Formula, Method, Remark, Result
B0.9Ga0.1O1.5–4H-SiC interface, r2SCAN meta-GGA, a learned potential made the glass, volumetric mass density of the gate dielectric 1.843 g/cc; ε_inf (insulator) 2.046
Hg0.1875Zn0.8125S0.8125Te0.1875/Cd0.25Mg0.75S on MgS(001), HSE06 + SOC, -, conduction band offset (second layer relative to the first layer) 0.550 eV; valence band offset (first layer relative to the second layer) 1.240 eV; calculated bandgap of the first layer 1.914 eV; calculated bandgap of the second layer 3.704 eV
copper gallium diselenide (110) covered by zinc phosphide (100), r²SCAN+rVV10, -, work of separation 1.36 J m-2; minimum interfacial distance 2.25 Å; interface dipole -0.12 eV
film of AlGaAs2 (100) [zincblende (110)] on beryllium telluride (110), HSE06 hybrid DFT, not checked against measurements, valence band offset (film relative to the substrate) -0.01 eV; conduction band offset (film relative to the substrate) -0.62 eV
strontium carbonate (100) covered by Ti6O (0001), r²SCAN+rVV10, this method failed a lab check: work of separation, work of separation 2.41 J m-2
P42/mnm MoO2(100) on P4/mmm CoPt(100), r²SCAN+rVV10, -, work of separation 1.59 J m-2; minimum interfacial distance 1.81 Å; ΔΦ (film relative to the substrate) 1.87 eV
GexSi1−xO2 (x = 0.6)–silicon interface, dielectric-dependent PBE0, a learned potential made the glass; this method failed its lab check, calculated insulator band gap 7.801 eV
tetragonal barium titanate (110) covered by PdCoO2 (01-12), r²SCAN+rVV10, -, minimum interfacial distance 1.88 Å; interface dipole 1.28 eV
TiAl(101) on TiAl-ended Ti3AlN(001) (antiperovskite structure), r²SCAN+rVV10, -, work of separation 3.10 J m-2; W_adh (upper limit 2 × metal surface energy) 3.10 J m-2; angle of contact 59 °; separation between the metal and substrate slabs 2.33 Å
ceria (111) covered by zirconium diboride (0001), r²SCAN+rVV10, -, minimum interfacial distance 2.02 Å; interface dipole 0.21 eV
copper selenophosphate (110) covered by Ba4Ta2O9 (0001), r²SCAN+rVV10, -, work of separation 0.77 J m-2; minimum interfacial distance 1.97 Å; interface dipole -2.67 eV
TiN(001) on SiC(110) (zinc blende structure), r²SCAN+rVV10, this method failed its lab check, work of separation 1.75 J m-2; W_adh (upper limit 2 × metal surface energy) 1.75 J m-2; angle of contact 91 °
tungsten (110) coating on barium tungstate (001), r²SCAN+rVV10, this method failed a lab check: a work of adhesion's change between two substrates, work of separation 1.34 J m-2; W_adh (upper limit 2 × metal surface energy) 1.34 J m-2; angle of contact 131 °
bilayer of Nb3SBr7, r²SCAN+rVV10, this method failed a lab check: normal stiffness, out-of-plane interlayer stiffness 54.1 GPa/nm
P-6m2 TaN(10-10) on I-42d ZnGeAs2(100), r²SCAN+rVV10, this method failed a lab check: work of separation, work of separation 0.68 J m-2
film of silver gallium selenide (103) on copper gallium telluride (103), r²SCAN+rVV10 with dielectric-dependent hybrid r²SCAN band edges, not checked against measurements, valence band offset (film relative to the substrate) -0.95 eV; conduction band offset (film relative to the substrate) -0.48 eV